Within transition-state theory on rev-vdW-DF2//r2SCAN+rVV10 (no better than guessing on published processes), the initial uptake of HfCl4 with no inhibitor on bare Cu(111) versus amorphous Ta2O5 with 4.7 OH per nm² (precursor at 10 Pa) (remark: this method missed its lab check on sticking probabilities; first steps on ideal surfaces, not a film's selectivity; one patch of a glass that a learned potential made; the limits are for a further step that takes 1 s or no time; the slab has a lower form; this approach missed its lab check on selectivity; uptake on Ta2O5 may be too high) is found to have a lower bound on the uptake rate on Cu(111) relative to that on Ta₂O₅ at 150 °C, as log10 of -8.8, a lower bound on the uptake rate on Cu(111) relative to that on Ta₂O₅ at 250 °C, as log10 of -10.2, a lower bound on the uptake rate on Cu(111) relative to that on Ta₂O₅ at 350 °C, as log10 of -11.1, an upper bound on log10 of the uptake-rate ratio, Cu(111) to Ta₂O₅, at 150 °C of 0.0, an upper bound on log10 of the uptake-rate ratio, Cu(111) to Ta₂O₅, at 250 °C of 0.0 and an upper bound on log10 of the uptake-rate ratio, Cu(111) to Ta₂O₅, at 350 °C of -0.1.